DFT results

compound; symmetry; case; functional; remark; result
4H-SiC; P63mc; Ga on Si's site next to a vacancy of Si, on the hexagonal site of Si and the hexagonal site of Si, net spin 2 μB at charge -1 and 3 μB at charge -2; HISS; "the same atoms are lower as another defect; the spin is unsure; may be a broken-symmetry spin state; the pair isn't bound at some charges; such barriers missed their lab check, and real ones can be far lower"; "electron capture barrier E_b (classical, CCD, initial charge state q = -1) 1.59 eV; Marcus activation energy for electron capture by the defect in charge state -1 1.41 eV"
the aqueous cleavage of the Sn-O bond of Sn(CH3)2(OH)-OSn(OH)2CH3 (a cluster model of a tin-oxo resist) by H3PO4; -; 3 further explicit waters, etchant at 1 mol/L, a path on which the metal first binds the new group; ωB97M-V/SMD//B3LYP-D4; "this method missed its lab check; rough, as its top isn't a saddle; the metal has fewer neighbors than in many solids, so may react far more easily than its film; the metal may hold too few waters; ωB97M-V's barriers on metals are below measured ones; forms with a further bridge, which can be much lower, were left out"; "overall free-energy barrier ΔG‡ (25 °C, largest climb from the reactants or any earlier minimum) 31.8 kJ/mol; log10 k (Eyring, per bond, k in s⁻¹, 25 °C, 1 M etchant) 7.2"
RuF5 + SiH(CH3)3 → RuHF4 + SiF(CH3)3 (gas-phase ligand exchange); -; -; PW6B95-D3(BJ)//ωB97X-D3(BJ); not checked against measurements; H(products) − H(reactants) at 298 K -239.7 kJ/mol
periclase (magnesium oxide); -; Ti_Mg-B_Mg pair, charge +1, C1 symmetry, local vibrational mode: the 2nd highest of 4; HSE06 at r2SCAN's lattice; its lab check passed, but had no case like this; harmonic vibrational frequency 1174 cm⁻¹
single-layer MoS2 with an amorphous HfO2 overlayer; -; "S atom (bonded to 3 Mo at 2.35 to 2.36 Å; 3.1 Å from the defect's centre; 1.6 Å into the monolayer MoS2 from the other interface) at an S vacancy (charge +1; spin moment 1 μB; 1.5 Å into the monolayer MoS2 from the interface) in a stack"; HSE06 ΔSCF on HSE06+D3(BJ) geometries; "atoms' shifts narrowly missed their lab check; one small model of the interface; the mean of any spin-split line; includes a move of the unpaired electrons, which photoemission may not show"; E_B(S 2p, with defect) − E_B(S 2p, same atom without defect) 0.24 eV
cluster of 3 Pd atoms on α-cristobalite SiO2(101) terminated by 2.4 OSi(CH3)3 and 2.4 OH groups per square nanometer; -; without surface reaction; r2SCAN+rVV10; "this method missed its lab check; may include a change of the surface itself; an atom lies within the surface; rests on an intact structure that is metastable against reacting with the surface; the flat form isn't level"; ΔE(upright or heaped − flat-lying) 0.32 eV
a-InGaO (In:Ga = 1:1); -; "In atom (with a share of the trapped electrons; neighbours O at 2.17, 2.18, 2.18 and 2.24 Å; nearest metal Ga at 3.09 Å; 1.96 Å from the defect) at an O vacancy (charge 0; the missing O was bonded to 3 In and 1 Ga; nearest metals Ga at 1.5 Å, In at 2.0 Å, In at 2.4 Å, In at 2.5 Å and Ga at 3.5 Å)"; LAK ΔSCF on r2SCAN geometries; "not checked against measurements; a learned potential made the glass"; ΔE_B(In 3d) with respect to the pristine-film In average -0.36 eV
amorphous In-Zn oxide (In:Zn = 5:1); -; "O atom (neighbours In at 2.08 Å (which has 5 O), In at 2.12 Å (5 O), In at 2.24 Å (6 O), In at 2.27 Å (6 O); 3.43 Å from the defect) at an O vacancy (charge +2; the missing O was bonded to 4 In; nearest metals In at 2.3 Å, In at 2.5 Å, In at 2.6 Å, In at 2.7 Å and Zn at 3.2 Å)"; LAK with a full core hole on r2SCAN geometries; "such values missed their lab check; a learned potential made the glass"; "O K-edge onset energy relative to that of the same atom in the defect-free cell -0.45 eV; O K-edge XANES centroid shift (same atom, with defect minus without) 0.50 eV"
amorphous Si2N2O terminated with 1.7 NH2, 3.4 OH and 3.4 NH per nm²; -; "F atom (in C2HF3O2; bonded to C; one of 3 alike) of reacted CF3COOH (inserted into a surface Si-N bond), surface coverage 0.85 nm⁻²"; r2SCAN+rVV10; "one small patch, and a learned potential made the glass; the surface is metastable, as it has a lower form; other products may be lower"; "F-C bond distance 1.35 Å; z − z(top heavy atom of the adsorbate-free surface) 2.1 Å"
rutile germanium dioxide; -; Mo_Ge center, charge 0, spin 1, about D2h symmetry, nucleus: Ge with 6 O at 1.86 to 1.91 Å, 3.47 Å from the atom with the most spin, mean of 4 alike; PBEsol on HSE06 geometries; the isotropic part lacks core polarization; "isotropic ⁷³Ge hyperfine constant -11.2 MHz; ⁷³Ge anisotropic hf coupling A_aniso (A∥ = A_iso + 2A_aniso) -0.26 MHz"
zincite (zinc oxide); -; As_O center, M_tot = 0 μ_B at q = +3, M_tot = 1 μ_B at q = +2; r²SCAN; "it has rearranged away from the named sites; the same atoms are lower as another defect; a lower electronic state was found; one charge is never the lowest (negative U); such values missed their lab check"; relaxation energy in charge state +3, from the equilibrium geometry of charge state +2 1.24 eV
cubic BAs; F-43m; Si on B's site next to Si on B's site, in its lowest form at each charge; DD-r2SCAN; not checked against measurements; "minimum principal component of the elastic dipole tensor for q = 0 (positive = expansive) 14.8 eV; middle principal value of the elastic dipole tensor P_ij at q = 0 (positive = expands the crystal) 26.6 eV; maximum eigenvalue of the elastic dipole tensor P_ij for q = 0 (positive = expansive) 28.9 eV"